Simulation summary

crystal & system & theory & remark & ω_harm (intensity-weighted mean) [1/cm] \\
\hline
otherwise H-covered Si(001)-2×1 & band of the antisymmetric Si-H stretch of SiH3 bonded to Si (2 modes per cell) at the reacting site after the step Si2H6(g) → Si2H5* + H* (at the two atoms of one dimer (bare Si and bare Ge)), 2.4 nm² cell & rev-vdW-DF2 & the product may have lower forms & 2148 \\
a-SiO2 surface at a coverage of 4.1 OH/nm² & band of the Si-O stretch of OH bonded to Si (mixed with the motion of the slab's own bonds; the lower in wavenumber of 2 such; 2 modes per cell) at the reacting site after the step O-H* + O-HfCl3* → (O)2HfCl2* + HCl (earlier: HfCl4 binds at O-H and loses Cl as HCl), 1.5 nm² cell & DFT-PBEsol & such values missed their lab check in r2SCAN+rVV10; one small patch, and a learned potential made the glass; the product may have lower forms & 940 \\